r2SCAN meta-GGA gives Ta2BC (Cmcm, #63) a √⟨v_F²⟩ of 6.02 10⁵ m/s.